formula, space group, case, functional, remark, result
MgTaCo2, Fm-3m, on the lattice of MgZrCo2, MS1, -, average DOS within approximately ±0.2 eV of the Fermi level 0.630 states/eV per atom; ⟨v_F⟩ 3.331 10⁵ m/s; electron spin polarization in an energy window around E_F 7.05 %; largest local magnetic moment (spin contribution) 0.967 μB
EuCuBi, P63/mmc, -, PBEsol+SOC, "doubtful: the average over energy may be far from the value at the Fermi level itself, and can even change the other way", average DOS within approximately ±0.2 eV of the Fermi level 1.462 states/eV per atom
La2Ni3MnGa4, P-4m2, -, PBEsol+SOC, -, average DOS within approximately ±0.2 eV of the Fermi level 0.826 states/eV per atom; largest local magnetic moment (spin contribution) 3.087 μB; highest atom-resolved orbital moment m_L in absolute value 0.018 μB
HfZr3Ni2Ge2Si2, #8, (010) in-plane biaxial strain of -3%, BEEF-vdW, "doubtful: the average over energy may be far from the value at the Fermi level itself, and can even change the other way", average DOS within approximately ±0.2 eV of the Fermi level 0.510 states/eV per atom
SrInAs, #187, -, DFT (PBEsol), -, average DOS within approximately ±0.2 eV of the Fermi level 0.406 states/eV per atom; ⟨v_F⟩ 5.899 10⁵ m/s
MnFe2Pt2Pd5, #99, -, DFT (PBEsol), doubtful, average DOS within approximately ±0.2 eV of the Fermi level 1.022 states/eV per atom; electron spin polarization in an energy window around E_F -27.16 %
Zr4C2TeSe, #187, -, hybrid DFT (HSE06), -, average DOS within approximately ±0.2 eV of the Fermi level 0.189 states/eV per atom
HfCuGa2, #63, -, optB88-vdW, -, average DOS within approximately ±0.2 eV of the Fermi level 0.462 states/eV per atom
BaAg2Ga, #166, -, DFT (PBEsol), -, average DOS within approximately ±0.2 eV of the Fermi level 0.554 states/eV per atom; ⟨v_F⟩ 5.697 10⁵ m/s
Cu2Bi, #194, -, rVV10, -, average DOS within approximately ±0.2 eV of the Fermi level 0.391 states/eV per atom
V2Mn3CoSn2, #160, -, DFT-LDA, "doubtful: the average over energy may be far from the value at the Fermi level itself, and can even change the other way", average DOS within approximately ±0.2 eV of the Fermi level 0.516 states/eV per atom
TaWRhNi5, #38, -, r²SCAN+rVV10, -, average DOS within approximately ±0.2 eV of the Fermi level 0.621 states/eV per atom
NbCo3Si2, #123, constrained to the NbCo3Al2 lattice, DFT (r2SCAN), -, average DOS within approximately ±0.2 eV of the Fermi level 0.430 states/eV per atom; electron spin polarization in an energy window around E_F 39.34 %; largest local magnetic moment (spin contribution) 0.684 μB
PbGe4, #166, -, DFT (r2SCAN), -, average DOS within approximately ±0.2 eV of the Fermi level 0.292 states/eV per atom
TaPd, #129, -, DFT (PBEsol), -, average DOS within approximately ±0.2 eV of the Fermi level 0.543 states/eV per atom; ⟨v_F⟩ 4.530 10⁵ m/s
PdPt4Ni3, I4/mmm, +1% biaxial strain in the (110) plane, DFT (r2SCAN), -, average DOS within approximately ±0.2 eV of the Fermi level 0.878 states/eV per atom; electron spin polarization in an energy window around E_F -56.03 %; largest local magnetic moment (spin contribution) 1.038 μB
InP, #194, -, DFT (r2SCAN), -, average DOS within approximately ±0.2 eV of the Fermi level 0.314 states/eV per atom; ⟨v_F⟩ 6.222 10⁵ m/s
CoGaGe, #129, -, rSCAN, -, average DOS within approximately ±0.2 eV of the Fermi level 0.307 states/eV per atom; electron spin polarization in an energy window around E_F 15.43 %; largest local magnetic moment (spin contribution) 0.694 μB
CrPt7, I4/mmm, "+3% uniaxial strain along [001], other dimensions held", DFT (PBEsol), -, average DOS within approximately ±0.2 eV of the Fermi level 1.425 states/eV per atom; electron spin polarization in an energy window around E_F 33.85 %; largest local magnetic moment (spin contribution) 2.515 μB; axial stress under uniaxial loading (tensile positive) 10.27 GPa
WC-type MoP, -, (11-20) in-plane biaxial strain of -1%, hybrid DFT (HSE06), -, average DOS within approximately ±0.2 eV of the Fermi level 0.291 states/eV per atom; ⟨v_F⟩ 7.815 10⁵ m/s; strain-induced change in total energy 4.822 meV atom⁻¹; average in-plane stress (tensile positive) -5.475 GPa
FeCoNi, P3m1, on the lattice of RuCoNi, DFT (PBEsol), -, average DOS within approximately ±0.2 eV of the Fermi level 1.198 states/eV per atom; electron spin polarization in an energy window around E_F -72.62 %; largest local magnetic moment (spin contribution) 2.626 μB
hexagonal Co3N, -, non-spin-polarized, v2-sregTM, -, average DOS within approximately ±0.2 eV of the Fermi level 1.714 states/eV per atom
Mn5NiCu4, #156, -, DFT (PBEsol), not the ground state, average DOS within approximately ±0.2 eV of the Fermi level 1.178 states/eV per atom
VNbO4, #115, -, WC, -, average DOS within approximately ±0.2 eV of the Fermi level 0.243 states/eV per atom; electron spin polarization in an energy window around E_F 82.22 %; largest local magnetic moment (spin contribution) 1.722 μB